DFT results

Formula & Space group & Method & Formation energy from the elements [eV/atom] \\
\hline
Y2Mn3Cu & R-3m & r²SCAN+rVV10 & -0.09 \\